First-principles data

According to r²SCAN, Ca7Co4Sn13 (#83) has a mean Bader charge (Ca) of 1.36 e, a mean Bader charge (Co) of -0.58 e and a mean Bader charge (Sn) of -0.55 e. According to r²SCAN, K2CaPuO6 (#225) has a mean Bader charge (K) of 0.87 e, a mean Bader charge (Ca) of 1.61 e, a mean Bader charge (Pu) of 2.82 e and a mean Bader charge (O) of -1.03 e. According to r2SCAN+rVV10, Mg7Bi3N2 (Cmmm) has a mean Bader charge (Mg) of 1.63 e, a mean Bader charge (Bi) of -2.08 e and a mean Bader charge (N) of -2.57 e. According to r²SCAN, Ca3Sc2TaN6 (#12) has a mean Bader charge (Ca) of 1.42 e, a mean Bader charge (Sc) of 1.90 e, a mean Bader charge (Ta) of 2.55 e and a mean Bader charge (N) of -1.77 e.